Task: estimate the PBE result for a sheet of ClPPbV (constrained to the TaPbPCl lattice).
Answer: average nearest-neighbour interatomic distance 2.498 Å, thickness between the outermost atoms 5.676 Å and average distance from the V site to its 6 nearest neighbors 2.438 Å